Simulation summary

r2SCAN predicts that Pd$_{19}$Pt$_{2}$Au$_{6}$O$_{30}$ (Immm, orthorhombic) has a calculated band gap E$_{g}$ of 0.00 eV.